{"formula": "clean W(110)", "case": "one impact of a neutral 25 eV Xe atom, incident at 90° to the surface plane, undeflected path 0.87 and 0.84 Å from W atoms at the top and 2.1 Å below it, respectively, target temperature 0 K, depth increasing inward from the highest host atom", "xc": "r2SCAN molecular dynamics", "remark": "one trajectory, not a mean", "depth of the incident particle at 1.3 fs [Å]": -4.57, "depth of the incident particle at 11.6 fs [Å]": -3.95, "depth of the incident particle at 22.3 fs [Å]": -3.30, "depth of the incident particle at 33 fs [Å]": -2.65, "depth of the incident particle at 44.1 fs [Å]": -2.00, "depth of the incident particle at 54.8 fs [Å]": -1.51}